{"compound": "BiSbSeTe₂", "system": "nanosheet, strained +3% along both in-plane axes", "method": "r2SCAN+D3(BJ)", "remark": "doubtful", "valence band maximum below the vacuum level [eV]": 5.61}
{"compound": "WMoO6", "space_group": "Cmm2", "method": "GGA-PBEsol", "enthalpy of formation [eV/atom]": -2.10}
{"compound": "CoFe₆Ni", "space_group": "P4/mmm, #123", "method": "GGA-PBEsol", "mean atomic volume [A^3/atom]": 11.0}
{"compound": "sodium lutetium sulfide (NaLuS₂)", "space_group": "R3̄m, #166", "method": "optB88-vdW", "min. optical phonon freq. at Γ (imag. as negative) [1/cm]": 121.7}